Within PET-OMat-S (machine-learned potential), InTlClBr (No. 99) (remark: without LO-TO splitting) is found to have a highest optical phonon frequency at Γ of 126 cm⁻¹. Within LDA, SnZnO2 (No. 99) (remark: without LO-TO splitting) is found to have a highest optical phonon frequency at Γ of 548 cm⁻¹. NiMg2 (No. 140) was studied in LDA (remark: without LO-TO splitting), where its highest optical phonon frequency at Γ equals 301 cm⁻¹. Ti2Cd (I4/mmm) was studied in PET-OMAD-S (machine-learned potential) (remark: without LO-TO splitting), where its highest optical phonon frequency at Γ equals 286 cm⁻¹. Within PET-OMat-S (machine-learned potential), ordered Hf0.5Zr0.5N (No. 187) (remark: without LO-TO splitting) is found to have a highest optical phonon frequency at Γ of 524 cm⁻¹. Within rigid-ion Morse (force field), TiGeO4 (No. 216) (at a pressure of 6 GPa) (remark: without LO-TO splitting) is found to have a highest optical phonon frequency at Γ of 1131 cm⁻¹. CdHg3Te4 (P-4m2) (+4.5% shear strain between [100] and [001]) was studied in WC (remark: without LO-TO splitting), where its highest optical phonon frequency at Γ equals 157 cm⁻¹. AlLuGa2O6 (No. 146) was studied in PBE (remark: without LO-TO splitting), where its highest optical phonon frequency at Γ equals 658 cm⁻¹. Within PET-MAD-S 1.6 (machine-learned potential), D022 VAl3 (I4/mmm) (remark: without LO-TO splitting) is found to have a highest optical phonon frequency at Γ of 402 cm⁻¹. Within MACE-MPA-0+D3(BJ) (machine-learned potential), MgGeN2 (No. 156) (-1.5% biaxial strain parallel to (0001)) (remark: without LO-TO splitting) is found to have a highest optical phonon frequency at Γ of 818 cm⁻¹. PdNiGe2 (P21/c) was studied in SevenNet-0 (machine-learned potential) (remark: without LO-TO splitting), where its highest optical phonon frequency at Γ equals 226 cm⁻¹. Within PET-OMat-S (machine-learned potential), GaAsP2Se6 (No. 4) (remark: without LO-TO splitting) is found to have a highest optical phonon frequency at Γ of 465 cm⁻¹.